{"compound": "indium zinc oxide (amorphous, 2 In per 1 Zn)", "system": "Zn atom (bonded to 4 O; 3.97 Å from the defect) at interstitial H (charge +1; as a hydroxyl; nearest metals Zn at 2.5 Å, In at 2.6 Å, In at 2.6 Å, Zn at 2.7 Å and In at 2.8 Å)", "method": "r²SCAN", "remark": "not checked against measurements; a learned potential made the glass; without the cell's charged background, about 0.2 eV higher per unit of positive charge; with the core hole its sign may differ", "Zn 1s binding energy shift in the initial-state approximation, relative to the Zn mean in the pristine film [eV]": -0.17, "initial-state ΔBE(Zn 1s) vs. the same atom without the defect [eV]": 0.05}
{"compound": "Cu(110) with one top-layer Cu atom replaced by Rh", "method": "rev-vdW-DF2", "vertical position of Rh above the clean surface's outermost atoms [Å]": 0.06, "displacement Δr of Rh from its nominal lattice site [Å]": 0.06, "d_min(Rh–Cu) [Å]": 2.53, "atoms-in-molecules (AIM) charge of rhodium [e]": -0.32, "greatest distance moved by a host atom [Å]": 0.04}
{"compound": "pristine Si(100) in the p(2×2) buckled-dimer reconstruction after an uptake of 1.7 Br atoms nm⁻²", "system": "recoil ejection of Br from the surface, PKA: outermost Br with 1 Br–Si bond to the surface, direction: outward normal, cell: 1.18 nm², temperature: 0 K", "method": "r2SCAN+rVV10 on r2SCAN geometries", "remark": "the same calculation in r2SCAN missed its lab check on differences between elements' cohesive energies", "ΔE for removal of neutral Br to infinity (all atoms frozen) [eV]": 3.76}
{"compound": "unmodified AlN (10-10) surface", "system": "ordered monolayer of the sulfonic acid C12H26O3S (R-SO3H → RSO3* + H*, R = dodecyl, H* on a surface anion), 4.32 molecules/nm², 2 per cell", "method": "r2SCAN+rVV10 on rev-vdW-DF2 geometries", "remark": "not checked against measurements", "reaction energy per molecule relative to the uncoated surface and gas-phase molecules (negative = favorable) [eV]": -5.55}
{"compound": "isolated Pd adatom on the 4H SiC(0001) surface in which each top Si atom carries a single H", "system": "incl. any reaction with the surface", "method": "GGA-PBEsol", "remark": "the same calculation in r2SCAN+rVV10 missed its lab check; it reacts with the surface, and a lower structure may well be missing", "−E_ads, relative to the free atom (positive for stable adsorption) [eV]": 3.04}
{"compound": "[In(C5H8NO2)(H2O)4]2+ cation in aqueous media", "system": "octahedral, singlet, ligand bound by 1 amine N and 1 carboxyl O; ligand, in any protonation state: L-prolinate", "method": "ωB97M-V/SMD//B3LYP-D4 with no outer waters", "IAO partial charge of In [e]": 1.66, "intrinsic atomic orbital charge on the L-prolinate ligand [e]": -0.42, "mean IAO partial charge on the H₂O ligands [e]": 0.19, "IAO charge on the most positive H [e]": 0.447}
{"compound": "CH3CH2I* → CH3CHI* + H* on Rh(111) already carrying 9.9 × 10¹⁴ F adatoms/cm²", "system": "1.01 nm² of surface per periodic cell", "method": "RPBE//rev-vdW-DF2", "E_a from the adsorbed reactant [eV]": 1.26}
{"compound": "indium gallium oxide (amorphous, 1 In per 1 Ga)", "system": "Ga atom (with a share of the trapped electrons; neighbours O at 1.90, 1.92 and 1.92 Å; nearest metal Ga at 3.08 Å; 1.56 Å from the defect) at an O vacancy with one H 2.6 Å away (charge -1; as H on metal; the missing O was bonded to 2 In and 1 Ga; the metals nearest to the vacant site are Ga at 1.6 Å, In at 1.9 Å, In at 2.0 Å, Ga at 3.6 Å and In at 3.7 Å)", "method": "LAK on r2SCAN geometries", "remark": "such values missed their lab check; a learned potential made the glass; metals trap two of the electrons, and in HSE06 such forms are almost never as stable as charge +1", "C_Q (e²qQ/h) of ⁷¹Ga [MHz]": -14.5, "quadrupolar asymmetry parameter η_Q": 0.66}
{"compound": "wurtzite gallium(III) nitride", "space_group": "#186", "system": "complex formed by a Mn-on-Ga substitution and a F-on-N substitution, charge +2, spin 2, about Cs symmetry, nucleus: Ga with 4 N at 1.93 to 1.95 Å, 3.25 Å from the atom with the most spin, mean of 2 alike", "method": "DD-PBE0 on HSE06 geometries", "remark": "the isotropic part lacks core polarization", "A_iso(⁶⁹Ga) [MHz]": 17.3, "anisotropic part (A∥ − a_iso)/2 of the ⁶⁹Ga hyperfine interaction [MHz]": 1.28}
{"compound": "thermal ALD of CuAl2 on Al/Cu-terminated θ-CuAl2(101) from [Cu(iPr-amd)]2, then Al(CH3CH(CH2)CH3)3", "system": "doses: 10 Pa for 2 s then 100 Pa for 10 s, with 5 s purges, iPr-amd: N,N'-diisopropylacetamidinate", "method": "a mean-field microkinetic model on RPBE//rev-vdW-DF2 (worse than guessing on published processes)", "remark": "this model missed its lab check; growth from the precursor alone may be false; the precursor already loosens a ligand as it lands; the model has no sink for the precursor's carbon, so any that stays limits growth; saturation is unsure, as dense layers rebuild the surface; no growth of CuAl2, with solid AlN favoured; that may be false, as this functional puts deposition too far uphill", "net Al gain per ALD cycle at a substrate temperature of 100 °C [atoms/nm²]": 0.00, "net Cu gain per ALD cycle at a substrate temperature of 100 °C [atoms/nm²]": 0.00, "net Al gain per ALD cycle at a substrate temperature of 200 °C [atoms/nm²]": 0.00, "net Cu gain per ALD cycle at a substrate temperature of 200 °C [atoms/nm²]": 0.041}
{"compound": "amorphous multicomponent oxide with In, Ga and Zn cations in a mole ratio of 3:2:1", "system": "Ga atom (bonded to 4 O; 3.02 Å from the defect) at interstitial H (charge -1; as H on metal; nearest metals In at 1.8 Å, In at 2.2 Å, Ga at 3.0 Å, Zn at 3.6 Å and In at 3.7 Å)", "method": "r²SCAN", "remark": "such values missed their lab check; a learned potential made the glass; usually not the lowest form at this charge; includes a lasting rearrangement of the glass", "C_Q (e²qQ/h) of ⁷¹Ga [MHz]": -22.5, "quadrupolar asymmetry parameter η_Q": 0.29}
{"compound": "•N=Si2 center near the interface of Si3N4 on Si(001)", "system": "3.0 Å into the amorphous Si3N4 from interface 1, total charge 0, reaction: N-H + H′2 → N-H′ + HH′", "method": "r2SCAN + harmonic transition-state theory", "remark": "one path at one site in one model; the products have a lower arrangement; only H's modes are counted; no tunnelling; not checked against measurements", "k_H/k_D for the reverse reaction at 125 °C": 3.0, "k_H/k_D for the reverse reaction at 400 °C": 2.6}
{"compound": "otherwise clean pseudomorphic Si0.5Ge0.5(001)-2×1 on Si (−2.0% in-plane strain)", "system": "reaction Ga(CH3)2* → GaCH3* + CH3* (decomposition of an adsorbed fragment; the group's CH3 moves to a surface Si atom that is three or more bonds from its site, and its Ga atom bonds to a surface Ge atom that is two bonds from its site) at the two atoms of one dimer (Si-Ga(CH3)2 and Si-CH3), cell cross-section 2.36 nm² parallel to the surface", "method": "r2SCAN+rVV10", "remark": "one random arrangement of the alloy; the reference surface isn't in its lowest form; the reference surface relaxed to a lower form", "d(C–Si) at the TS (bond formed) [Å]": 2.36, "d(Ga–Ge) at the TS (bond formed) [Å]": 4.00, "TS bond length of the Ga–C bond that is cleaved [Å]": 2.15, "lower-bound estimate of the transition structure's imaginary frequency [1/cm]": 271}
{"compound": "amorphous In-Zn oxide (In:Zn = 5:1)", "system": "O atom (bonded to 2 In and 1 Zn at 1.90 to 2.22 Å), defect-free, quenched sample 6", "method": "HSE06 on r2SCAN geometries", "remark": "such values missed their lab check; a learned potential made the glass", "oxygen-17 quadrupolar coupling C_Q [MHz]": 4.80}
{"compound": "wurtzite ZnO with Na on 4.17% of the cation sites and compensating vacancies on 2.08% of the O sites", "system": "zero stress, one Zn46Na2O47 SQS supercell, coherent switching path through the planar layered-hexagonal structure", "method": "r2SCAN+rVV10", "remark": "this method missed its lab check; real films switch at far lower fields", "intrinsic coercive field for forward switching, from the steepest slope of the energy path [MV/cm]": 15.4, "backward-switching intrinsic E_c, from the steepest gradient of the energy–polarization path [MV/cm]": 15.8}
{"compound": "cubic cobalt disilicide", "space_group": "#225", "system": "(111) cleavage with Zr replacing Co atoms at the fracture plane, fluorite-type lattice, 2.05 Zr atoms per nm² or 1 per 4 surface-cell primitives, neutral cell, interplanar cut at 1.53 Å spacing, both new surfaces terminated by Si, initial state with Zr inside the crystal", "method": "r²SCAN", "QTAIM atomic charge q(Zr) [e]": 1.27, "shortest Zr-Si interatomic distance [Å]": 2.575, "elongation along the sheet normal [Å]": 0.20}
{"compound": "the aqueous cleavage of the Sc-O bond of Sc(OH)2(H2O)-OSc(OH)2(H2O) (a cluster model of Sc2O3) by HF", "system": "3 further explicit waters, etchant at 1 mol/L, a path on which the metal first binds the new group", "method": "ωB97M-V/SMD//B3LYP-D4", "remark": "this method missed its lab check; includes the metal's uptake of water; the metal may hold too few waters; forms with a further bridge, which can be much lower, were left out", "reactant-complex free energy at 25 °C, referenced to the free reactants [kJ mol⁻¹]": -93.3, "ΔG_TS1 relative to the sum of the isolated reactants (Sc–F bond making, T = 25 °C) [kJ mol⁻¹]": -75.2, "ΔG(INT) relative to isolated reactants (bond unbroken, new metal-bound group other than H₂O, T = 25 °C) [kJ mol⁻¹]": -129.9, "Gibbs energy of the Sc–O cleavage transition state (TS2) at 25 °C measured from the reactants at infinite separation [kJ mol⁻¹]": -87.0}
{"compound": "amorphous multicomponent oxide with In, Ga and Zn cations in a mole ratio of 4:1:1", "system": "O atom (bonded to 2 In and 1 Ga; 2.85 Å from the defect) at interstitial H (charge -1; as H on metal; nearest metals Zn at 1.7 Å, In at 1.8 Å, Ga at 2.8 Å, In at 3.3 Å and In at 3.4 Å)", "method": "r²SCAN", "remark": "such values missed their lab check; a learned potential made the glass; usually not the lowest form at this charge", "oxygen-17 quadrupolar coupling C_Q [MHz]": 4.98, "quadrupolar asymmetry parameter η_Q": 0.46}
{"compound": "amorphous SiOCN network in which 11% of the atoms are hydrogen (simulation cell Si40O40N18C10H14)", "system": "reaction Si-O + CH3OH → Si-OCH3 + H-O of one molecule with one Si-O bond, before the molecule arrives, at one 1.63 Å bond selected for its low-energy transition state, attacked Si coordinated to 4 O, leaving O to 2 Si at 144° to that bond", "method": "r2SCAN+rVV10", "remark": "the glass is a bond-switching model", "q_Bader(attacked Si) [e]": 3.26, "net Bader charge on the departing O [e]": -1.63}
{"compound": "Au diffusion along the coincidence interface of Cu(111) with Si-terminated 3C-SiC(111)", "system": "matched at 13:9 surface cells, rotated by 13.9°, SiC strained by -1.4% and -1.4%", "method": "r²SCAN", "remark": "this method missed its lab check; an idealized interface", "Au–V pair migration energy along [-101] (Cu sites) [eV]": 0.91, "Au–V pair migration energy along [1-21] (Cu sites) [eV]": 0.91}
{"compound": "wurtzite GaN co-doped with Li (4.17% of cation sites) and Hf (8.33% of cation sites)", "system": "zero stress, one Ga42Hf4Li2N48 SQS supercell, coherent switching path through the planar layered-hexagonal structure", "method": "GGA-PBEsol", "remark": "the same calculation in r2SCAN+rVV10 missed its lab check; real films switch at far lower fields", "intrinsic coercive field for forward switching, from the steepest slope of the energy path [MV/cm]": 30.6, "backward-switching intrinsic E_c, from the steepest gradient of the energy–polarization path [MV/cm]": 29.2}
{"compound": "Ru(0001) (clean surface)", "system": "O atom (bonded to C and Ti) of intact adsorbed Ti(OiPr)4, surface concentration Γ = 0.63 nm⁻²", "method": "r2SCAN on r2SCAN+rVV10 geometries", "ground-state Bader charge of O [e]": -1.15}
{"compound": "a Si vacancy near the interface of pseudomorphic Si0.5Ge0.5 on Si(001)", "system": "4.8 Å into the Si from interface 1, at a site bonded to 4 Si, Fermi level at the VBM of Si0.5Ge0.5, against Si", "method": "HSE", "remark": "one site in one model; not checked against measurements", "E_f (q = +1) [eV]": 4.56, "E_f (q = 0) [eV]": 4.22, "E_f (q = -1) [eV]": 4.45, "E_f (q = -2) [eV]": 4.77}
{"compound": "aqueous Si–H hydrolysis on silicon with NH3 as promoter (cluster model: Si(SiH3)2(OH)-H)", "system": "microsolvated by 3 extra waters, 1 mol/L etchant, associative route", "method": "DLPNO-CCSD(T)/CBS//B3LYP-D4 plus ωB97M-V/SMD solvation", "remark": "this method missed its lab check; the change with temperature is unreliable; rough, as its top isn't a saddle", "lg(k/s⁻¹) per bond from Eyring theory at 80 °C and c(etchant) = 1 mol/L": -1.9}